Computed values

tetragonal Rb2Sc2F4Br3Cl in I4mm / DFT (PBEsol) / hole conductivity effective mass (directional harmonic mean) 1.430 m₀ / G_Hill 22.49 GPa / aggregate Young's modulus Y (VRH) 57.29 GPa / frequency of the highest optical mode at Γ in the computed cell 554.2 cm-1 / energy relative to the composition-weighted average of RbScF2Cl2 and RbScF2Br2 in their P4/mmm forms 2.002 meV/atom / Poisson's ratio (Hill) 0.274
rhombohedral CsBa2TlI6 in R3 / DFT (r2SCAN) / hole conductivity effective mass (directional harmonic mean) 2.842 m₀
tetragonal Sc3YAlN5 in I4mm / DFT (r2SCAN) / hole conductivity effective mass (directional harmonic mean) 0.364 m₀
trigonal RbScSbH in P3m1 / DFT (PBEsol) (remark: doubtful) / hole conductivity effective mass (directional harmonic mean) 1.153 m₀
tetragonal ordered Mg0.5Zn0.5PbSe2 in P-42m / DFT (PBEsol) / hole conductivity effective mass (directional harmonic mean) 0.469 m₀
rhombohedral Ag2PbCdCl6 in R3 / DFT (r2SCAN) (remark: doubtful) / hole conductivity effective mass (directional harmonic mean) 1.657 m₀
monoclinic ordered In0.5Al0.5BN2 in Pm / MS1 / hole conductivity effective mass (directional harmonic mean) 0.678 m₀
rhombohedral Sc2ZnSiO6 in R3 / LDA+U (remark: doubtful) / hole conductivity effective mass (directional harmonic mean) 1.507 m₀